Simulation summary

Compound	Symmetry	Method	Magnetization M [Bohr magnetons per atom]
TiTaO₄I	Pmm2, no. 25	r2SCAN+rVV10	0.0